| crystal | functional | remark | thermal conductivity (Allen-Feldman, 300 K) [W/(m K)] | thermal diffusivity κ/(ρc) at 300 K [mm²/s] |
|---|---|---|---|---|
| amorphous tin indium oxide (In/(Sn+In) = 0.2) | r2SCAN+rVV10 | a learned potential made the glass; this method failed its lab check; its conductivities tend to be low | 0.787 | 0.324 |
| a-In₀.₄₂Sn₀.₄W₀.₁₈O₁.₉₇ | r2SCAN+rVV10 | a learned potential made the glass; this method failed its lab check; its conductivities tend to be low | 0.682 | 0.290 |